Computed values

At the r2SCAN+rVV10 level, polar orthorhombic (Pca21) Hf0.5Zr0.5O2 with Sr on 3.12% of the cation sites and compensating vacancies on 1.56% of the O sites ((111) film at +3% biaxial strain, one quasi-random Zr16Hf15SrO63 cell, uniform polarization reversal with the polar and spacer layers swapping roles) (remark: this method missed its lab check; real films switch at far lower fields) shows an intrinsic coercive field from the path's steepest slope (forward) of 10.9 MV/cm and an intrinsic coercive field from the path's steepest slope (backward) of 10.3 MV/cm.